r2SCAN meta-GGA predicts that BaSc2FeO6 (R-3) (remark: doubtful) has a density of states within about 0.2 eV of the Fermi energy of 0.454 states/eV per atom and a spin polarization around the Fermi energy of 100 %.
v2-sregTM predicts that Au4Si (I-42m) has a density of states within about 0.2 eV of the Fermi energy of 0.110 states/eV per atom.
DFT (PBEsol) gives Mn2Co3Al (Cmmm) (+1% [001] uniaxial strain, lateral dimensions fixed) a density of states within about 0.2 eV of the Fermi energy of 0.441 states/eV per atom, a spin polarization around the Fermi energy of 88.01 %, a maximum spin magnetic moment on a single atom of 2.659 μB, a total energy per atom referenced to zero strain of 1.003 meV atom⁻¹ and a uniaxial stress (tension positive) of 3.023 GPa.
r2SCAN meta-GGA predicts that HfPd2Cu (Pmmn) has a density of states within about 0.2 eV of the Fermi energy of 0.385 states/eV per atom and a total-energy difference E − E_I4/mmm of 12.67 meV atom⁻¹.
DFT (PBEsol) predicts that LuScSi (I4/mmm) (-1% (001) biaxial strain) has a density of states within about 0.2 eV of the Fermi energy of 1.239 states/eV per atom, a total energy per atom referenced to zero strain of 2.395 meV atom⁻¹ and an avg. in-plane stress (+ = tension) of -1.613 GPa.
DFT (PBEsol) gives Sc2FeRu3C2P2 (Cm) (-1.6% (100) biaxial strain) a density of states within about 0.2 eV of the Fermi energy of 0.409 states/eV per atom, a total energy per atom referenced to zero strain of 5.554 meV atom⁻¹ and an avg. in-plane stress (+ = tension) of -3.995 GPa.
DFT (PBEsol) predicts that Co5Ni3Ag2 (Amm2) (on the lattice of Co5Ni3Cu2) has a density of states within about 0.2 eV of the Fermi energy of 1.066 states/eV per atom, a spin polarization around the Fermi energy of -71.97 % and a maximum spin magnetic moment on a single atom of 1.665 μB.
Experimentally, Ni3Fe (phase not stated) has an ordered moment of 2.91 μB (for Fe). optPBE-vdW predicts that Ni3Fe (P63/mmc) has a density of states within about 0.2 eV of the Fermi energy of 0.823 states/eV per atom, a spin polarization around the Fermi energy of -61.95 % and a maximum spin magnetic moment on a single atom of 2.747 μB.
DFT (PBEsol) predicts that Mg2Au2Ga (Immm) (+2% (010) biaxial strain) has a density of states within about 0.2 eV of the Fermi energy of 0.306 states/eV per atom, a total energy per atom referenced to zero strain of 5.000 meV atom⁻¹ and an avg. in-plane stress (+ = tension) of 2.286 GPa.
vdW-DF-cx gives NiSi (Pmmn) (+3.6% shear, axes [100] and [001]) a density of states within about 0.2 eV of the Fermi energy of 0.281 states/eV per atom and an average band velocity magnitude at EF of 5.825 10⁵ m/s.
DFT (PBEsol) predicts that Sb3Te2S2 (C2/m) has a density of states within about 0.2 eV of the Fermi energy of 0.434 states/eV per atom.
rVV10 gives In2AsP (P4/mmm) (+1.5% shear, axes [001] and [110]) a density of states within about 0.2 eV of the Fermi energy of 0.630 states/eV per atom.
r2SCAN meta-GGA gives Y2MnPt4As3 (P-4m2) a density of states within about 0.2 eV of the Fermi energy of 0.485 states/eV per atom, a spin polarization around the Fermi energy of 12.83 % and a maximum spin magnetic moment on a single atom of 4.011 μB.
r2SCAN meta-GGA gives CoAgNi6 (P2/m) a density of states within about 0.2 eV of the Fermi energy of 1.078 states/eV per atom, a spin polarization around the Fermi energy of -72.44 % and a maximum spin magnetic moment on a single atom of 1.952 μB.
N12-SX predicts that Pt7Cu (Fm-3m) (+3% (001) biaxial strain) has a density of states within about 0.2 eV of the Fermi energy of 0.712 states/eV per atom.
DFT (PBEsol) predicts that Ni3C (P6322) (+1.5% biaxial strain in the (10-10) plane) has a density of states within about 0.2 eV of the Fermi energy of 0.651 states/eV per atom, a total energy per atom referenced to zero strain of 3.889 meV atom⁻¹ and an avg. in-plane stress (+ = tension) of 4.412 GPa.
DFT-LDA predicts that FeCo5Zn2 (I4/mmm) has a density of states within about 0.2 eV of the Fermi energy of 0.821 states/eV per atom, a spin polarization around the Fermi energy of -49.23 % and a maximum spin magnetic moment on a single atom of 2.467 μB.
DFT (PBEsol) predicts that Zr2CuAsP (P3m1) (10 GPa) has a density of states within about 0.2 eV of the Fermi energy of 0.474 states/eV per atom.
N12 predicts that Pd3Si4 (C2/m) (+2% (001) biaxial strain) has a density of states within about 0.2 eV of the Fermi energy of 0.362 states/eV per atom.
HSE06 hybrid DFT predicts that Sc4Ag2ZnAl (R-3m) has a density of states within about 0.2 eV of the Fermi energy of 0.526 states/eV per atom, an isotropic Poisson ratio (VRH) of 0.308, a longitudinal wave speed cL in a polycrystal of 5.051 km/s, a transverse wave speed cT in a polycrystalline solid of 2.663 km/s and a Debye temperature from elastic wave velocities of 327.3 K.
DFT (PBEsol) gives Ga2B2NAs3 (Amm2) a density of states within about 0.2 eV of the Fermi energy of 0.145 states/eV per atom.
DFT (PBEsol) predicts that Ag3In2Sn3 (R-3m) has a density of states within about 0.2 eV of the Fermi energy of 0.333 states/eV per atom.
r2SCAN meta-GGA gives YB2C2 (P4/mbm) a density of states within about 0.2 eV of the Fermi energy of 0.180 states/eV per atom.
r2SCAN meta-GGA gives TaRu2 (P6422) (at 4 GPa) a density of states within about 0.2 eV of the Fermi energy of 1.134 states/eV per atom.